Computed values

compound; symmetry; case; method; remark; result
amorphous InGaZnO4 with 6.9 OH per nm²; -; "reaction O-H* + O-SiH3* → (O)2SiH2* + H2 (later ligand exchange; following O-H* + SiH3(NiPr2) → O-SiH3* + HNiPr2; the grafted Si is bonded to one O of the surface), 1.16 nm² cell"; r²SCAN+rVV10; "may be largely strain; one patch of a glass that a learned potential made"; length of the new Si-O bond in the product 1.63 Å
native copper oxide modeled as Cu2O(100) with 5.6 bridging OH nm⁻²; -; H2 adsorbed, 1.43 nm² cell, gas at 10 Pa; transition-state theory on r²SCAN+rVV10; not checked against measurements; log10 of the equilibrium fractional coverage by the intact molecule, ignoring reactions (250 °C) -7.0
lone W adatom on 1.5% biaxially compressed Cu(100); -; -; transition-state theory on RPBE with r²SCAN+rVV10's prefactor; "not checked against measurements; functionals disagree on its spin"; "rate per path of hopping in the easiest direction (25 °C) 45 s⁻¹; rate per path of hopping in the easiest direction (100 °C) 6500 s⁻¹; rate per path of hopping in the easiest direction (250 °C) 1.9e+06 s⁻¹; rate per path of hopping in the easiest direction (400 °C) 4.3e+07 s⁻¹"
Sc-substituted polar orthorhombic Hf0.5Zr0.5O2 with Sc on 6.25% of cation sites and 1.56% of the O sites vacant to compensate it; -; clamped to the polar phase's (001) plane at -1% biaxial strain, in its own lowest orientation, one quasi-random Hf15Zr15Sc2O63 cell; r²SCAN+rVV10; not checked against measurements; calculated band gap (counting any defect levels) 3.89 eV
amorphous Al2O3 with 7.2 OH per nm²; -; "reaction O-[C4H12NSi]* + MoCl5 → O-MoCl4* + [C4H12NSi]Cl at a full inhibitor layer of bis(dimethylamino)dimethylsilane (bound by SiMe2(NMe2)2 + H* → SiC4H12N* + C2H7N; 1.8 per nm²), 1.11 nm² cell, gas at 10 Pa"; transition-state theory on r²SCAN+rVV10; "not checked against measurements; an unconfirmed saddle; one patch of a glass that a learned potential made; other bonds change too; the slab has a lower form; with estimated vibrations"; "log10 of the prefactor of the reaction from the adsorbed state in s⁻¹ (400 °C) 10.3; log10 of the rate constant of the reaction from the adsorbed state in s⁻¹ (400 °C) 2.4"
N2 interstitial in amorphous In-Ga oxide with a cation ratio of In:Ga = 3:1; -; at a site beside a void where it rests at charge 0 as an N2 molecule, with N bonded to no metal, and N bonded to no metal, Fermi level at the conduction band minimum, against N2 gas; DD-PBE0; "a learned potential made the glass; not checked against measurements; without dispersion; one site in one model"; formation energy (charge 0) 1.90 eV
cubic diamond (carbon); -; defect pair of hydrogen at an interstitial site and hydrogen at an interstitial site, charge 0, C3v symmetry, atom: the defect's H with the shorter distance to its nearest C, with 1 C as neighbours; r²SCAN; -; "single-atom (Einstein) wavenumber (stiffest axis, with all other atoms held) 3594 cm-1; single-atom (Einstein) wavenumber (middle axis, with all other atoms held) 1813 cm-1; single-atom (Einstein) wavenumber (softest axis, with all other atoms held) 1810 cm-1"
the gas-phase dissociative electron attachment e⁻ + SnMe2(SiH3) → SnMe2⁻ + SiH3; -; -; r²SCAN-D4//ωB97X-D3(BJ); not checked against measurements; thermochemical threshold energy at 0 K 0.77 eV
the reactant complex of the gas-phase abstraction Ir(EtCp)(chd) + OH → Ir(cyclo[C(CH2CH2)CHCHCHCH])(chd) + H2O; -; "doublet; chd: 1,3-cyclohexadiene"; ωB97M-V//ωB97X-D3(BJ); not checked against measurements; enthalpy at 298 K relative to the separated reactants -62.5 kJ/mol
amorphous In-Ga-Zn oxide (In:Ga:Zn = 3:1:1); -; "O atom (bonded to 3 In and 1 Ga; 2.98 Å from the defect) at an O vacancy (charge 0; the missing O was bonded to 3 In; nearest metals In at 1.7 Å, In at 1.8 Å, In at 2.2 Å, In at 3.2 Å and Ga at 3.6 Å)"; HSE06 on r²SCAN geometries; "such values missed their lab check; a learned potential made the glass"; quadrupole coupling C_Q of ¹⁷O -2.68 MHz
3C-gallium monophosphide; -; defect pair of hydrogen at an interstitial site and a substitutional oxygen impurity at the phosphorus site, in its lowest form at each charge; DD-r²SCAN; not checked against measurements; "relaxation volume (charge +2, Fermi level at the valence band top) 9.2 Å³; relaxation volume (charge +2, Fermi level at the conduction band bottom) 3.4 Å³; slope of the formation energy with tensile biaxial strain in the (001) plane (charge +2, Fermi level at the valence band top, minimum over orientations) -86 meV/%; slope of the formation energy with tensile biaxial strain in the (001) plane (charge +2, Fermi level at the valence band top, maximum over orientations) -7 meV/%; slope of the formation energy with tensile strain under uniaxial stress along [110] (charge +2, Fermi level at the valence band top, minimum over orientations) -46 meV/%; slope of the formation energy with tensile strain under uniaxial stress along [110] (charge +2, Fermi level at the valence band top, maximum over orientations) 30 meV/%"
SiMe2Cl2 adsorbed on bare anatase TiO2(101); -; coverage 0.86 per nm², intact; RPBE-D3//r²SCAN+rVV10; "not checked against measurements; at best metastable, as a reacted form is lower in r2SCAN+rVV10"; adsorption energy (negative if bound) -0.66 eV
a-Al2O3/a-InGaZnO4 stack; -; "O atom (bonded to 1 Ga at 1.78 Å and 2 Zn at 1.95 to 1.96 Å; 4.0 Å from the defect's centre; 1.3 Å into the amorphous InGaZnO4 from the interface) at an O vacancy with added N (charge +2; spin moment 1 μB; 2.6 Å into the amorphous InGaZnO4 from the interface) in a stack"; HSE06 ΔSCF; "atoms' shifts narrowly missed their lab check; one small model of the interface; the mean of any spin-split line; includes a wider rearrangement of the stack; atoms move off their sites"; core-level O 1s binding-energy shift (relative to the same atom without the defect) 1.13 eV
non-crystalline In–Ga–Zn oxide with [In]:[Ga]:[Zn] = 5:1:3; -; "Zn atom (bonded to 4 O; to 5 O without the defect; 2.50 Å from the defect) at an O vacancy (charge 0; the missing O was bonded to 2 In, 1 Ga and 1 Zn; nearest metals In at 1.6 Å, In at 2.0 Å, Zn at 2.5 Å, Ga at 2.8 Å and Zn at 3.6 Å)"; HSE06 on r²SCAN geometries; "such values missed their lab check; a learned potential made the glass; the sign means little, as η is near 1"; quadrupole coupling C_Q of ⁶⁷Zn -20.6 MHz
monoclinic HfO2; P21/c; interstitial Ta, charge -2, spin 1/2, about C1 symmetry, nucleus: Hf with 7 O at 2.03 to 2.28 Å, 4.32 Å from the atom with the most spin; r²SCAN on HSE06 geometries; "hardly checked against measurements for such a metal; this charge is never the stable one; the orbital term is left out, and may be large; the isotropic part lacks core polarization"; "isotropic ¹⁷⁷Hf hyperfine coupling a 14.2 MHz; axial ¹⁷⁷Hf hyperfine coupling b (A∥ = a + 2b) 0.42 MHz"
SiHF adsorbed on Ir(211); -; -; rev-vdW-DF2; some starts fell apart, so it may be short-lived; "net Bader charge on the adsorbate 0.66 e; work function change on adsorption (one adsorbate per 1.09 nm²) 0.29 eV; highest harmonic wavenumber of the adsorbate 2108 cm-1"
isolated neutral Mn–W atom pair; -; lowest electronic state found, the interaction energy over the bare nuclei's repulsion; scalar-relativistic r²SCAN; "not checked against measurements; lacks spin-orbit coupling, which matters here"; "screening function (1.6 Å apart) 0.000112; screening function (1.8 Å apart) -4.04e-05; screening function (2 Å apart) -0.000101"
(110) face of CsCl-type OsAl with an isolated H adatom in each surface cell; -; 102 Å² surface cell; r²SCAN; "not checked against measurements; the bare face reconstructs in this cell"; "fraction of reflected electrons that keep their in-plane wavevector 0.68; fraction of electrons reflected into another band 0.38"
a Se vacancy with added 2 H near the interface of amorphous HfO2 on monolayer WSe2; -; 1.6 Å into the monolayer WSe2 from interface 1; HSE06+D3(BJ); one site in one model; net spin moment (charge state 0) 0.00 μB
gaseous CHF2CFOCH2CF3; -; -; ωB97M-V//ωB97X-D3(BJ); not checked against measurements; adiabatic ionization energy 7.49 eV
Al1 Cu3; #59; disorder due to antisite defects, long-range order parameter 0.75, where 1 is ordered and 0 random; PBEsol; -; "typical distance from Al to the nearest Al 2.70 Å; typical distance from Al to the nearest Cu 2.51 Å; typical distance from Cu to the nearest Cu 2.54 Å"
RuAl (ruthenium monoaluminide); #221; in shear on (112) along [11-1], other stresses relaxed; r²SCAN; "run without spin, though a magnetic state lies lower at the highest stress; past the first instability in r2SCAN"; "strain energy (at 21% shear strain) 192.2 meV/atom; strain energy (at 24.5% shear strain) 253.8 meV/atom; strain energy (at 26.5% shear strain) 288.9 meV/atom; strain energy (at 28% shear strain) 316.6 meV/atom; strain energy (at 31.5% shear strain) 378.3 meV/atom"
In2O3 in the amorphous state; -; "O atom (bonded to 3 In; 3.55 Å from the defect) at interstitial H (charge +1; as a hydroxyl; nearest metals In at 2.6 Å, In at 2.7 Å, In at 2.8 Å, In at 2.9 Å and In at 3.1 Å)"; r²SCAN; "not checked against measurements; a learned potential made the glass; without the cell's charged background, about 0.2 eV higher per unit of positive charge; with the core hole its sign may differ"; "initial-state O 1s binding-energy shift (relative to its element's mean in the defect-free film) 0.33 eV; initial-state O 1s binding-energy shift (relative to the same atom without the defect) 0.10 eV"
Ga-Zn-O in the amorphous phase (Ga:Zn at. ratio 1:2); -; "13 O atoms (those within 4 Å of the defect) at an O vacancy holding one H (charge -1; as H on metal; the missing O was bonded to 2 Ga and 1 Zn; nearest metals Zn at 1.6 Å, Ga at 1.8 Å, Zn at 3.0 Å, Ga at 3.2 Å and Zn at 3.3 Å)"; r²SCAN; "not checked against measurements; a learned potential made the glass; metals trap two of the electrons, and in HSE06 such forms are almost never as stable as charge +1; without the cell's charged background, about 0.2 eV higher per unit of positive charge"; mean initial-state O 1s binding-energy shift (relative to the same atoms without the defect) -0.17 eV
D1a MoNi4; -; r2SCAN structure; PBEsol + Boltzmann transport with a constant relaxation time; the same calculation in r2SCAN missed its lab check on Hall coefficients for a constant mean free path; "ordinary weak-field Hall coefficient at 295 K (negative if electron-like) (field along a) 3.06 ×10⁻¹⁰ m³/C; ordinary weak-field Hall coefficient at 295 K (negative if electron-like) (field along c) 0.623 ×10⁻¹⁰ m³/C; ordinary weak-field Hall coefficient at 295 K (negative if electron-like) (averaged over directions) 2.25 ×10⁻¹⁰ m³/C"
gas-phase reaction NH3 + Si(CH3)(OSiH3)3 → CH4 + Si(NH2)(OSiH3)3; -; "second reactant: a molecular model of a methyl; surface modeled: a low-k organosilicate"; ωB97M-V//ωB97X-D3(BJ); not checked against measurements; activation enthalpy at 298 K (from separated reactants, singlet path) 203.7 kJ/mol
Sn-doped In2O3 (Ia-3, 6.25% of In sites substituted, 1.9×10²¹ cm⁻³); -; periodic array of neutral dopants, site beside 6 O, at the undoped r2SCAN lattice, site symmetry -3, no spin-orbit coupling; r²SCAN; "the same calculation in HSE06 missed its lab check; another form is close in energy, and other methods may prefer it"; "calculated change in the band gap (undoped host with as many electrons in jellium) -0.041 eV; rise of the absorption edge (undoped host with as many electrons in jellium) 1.685 eV; optical effective mass (undoped host with as many electrons in jellium) 0.462 m_e; unscreened plasma energy (undoped host with as many electrons in jellium) 2.39 eV"
a-Si3N4 with 4.3 NH2/nm² and 4.3 NH/nm²; -; etch step (*N)3Si(NH2) + HF(g) → (*N)3SiF + NH3(g) (HF replacing NH2), at the Si that starts bonded to N at 1.72, N at 1.75, N at 1.77 and N at 1.77 Å, whose 1.72 Å bond breaks, 1.16 nm² cell; HSE06-D3(BJ)//r²SCAN+rVV10 with a CCSD(T) cluster correction; "r2SCAN+rVV10 missed its lab check on barriers; its edge-sharing tetrahedra may be unusually reactive; one patch of a glass that a learned potential made; one site of one small amorphous model; the surface is metastable, as it has a lower form"; "activation barrier (from the adsorbed state) 1.11 eV; transition-state energy (relative to the separated reactants) 0.27 eV; reverse barrier (from the adsorbed products) 1.65 eV"
SiF4 + HCOOH → SiF3OCHO + HF protolysis transition state in the gas phase; -; singlet path; ωB97X-D3(BJ); -; "magnitude of the imaginary frequency 172 cm-1; total Hirshfeld charge on the first reactant's atoms -0.16 e"
organosilicate glass (SiCOH) with one methyl group to each Si (modelled as Si22C22O33H66); -; one CH4 molecule, at one cell's bottleneck, centred 1.88 Å from the nearest atom of the undisturbed glass, closest contact H to H 2.06 Å; r²SCAN+rVV10; "not checked against measurements; the glass is a bond-switching model; what the saddle joins is unconfirmed; the top is approximate, as no saddle converged"; "barrier to permeation (highest point of the easiest path through the glass, relative to the free gas) 0.28 eV; barrier to diffusion (highest point of the easiest path through the glass, relative to the lowest site) 0.56 eV; zero-point correction to the barrier to permeation 0.06 eV"
elementary step Mo(C2H5)F4* + * → MoF4* + C2H5* on Mo(110); -; -; optB88-vdW//rev-vdW-DF2; "the same calculation in rev-vdW-DF2 missed its lab check; DFT didn't follow the whole path"; activation barrier from the adsorbed reactant 0.19 eV
the gas-phase dissociative ionization e⁻ + PtO(OH) → Pt(OH)⁺ + O + 2 e⁻; -; -; B2GP-PLYP-D3(BJ)//ωB97X-D3(BJ); "not checked against measurements; spin-contaminated"; thermochemical threshold energy at 0 K 13.53 eV